amorphous InGaZnO₄, O atom (bonded to 1 In and 2 Ga; 3.51 Å from the defect) at interstitial H (charge -1; as a hydroxyl; nearest metals Ga at 2.6 Å, Zn at 2.6 Å, Zn at 2.7 Å, In at 3.0 Å and Ga at 3.2 Å) by r²SCAN (remark: such values missed their lab check; a learned potential made the glass; it may ionize in a larger cell; metals trap two of the electrons, and in HSE06 such forms are almost never as stable as charge +1; includes a lasting rearrangement of the glass) → ¹⁷O QCC (C_Q) 5.05 MHz, EFG tensor asymmetry 0.72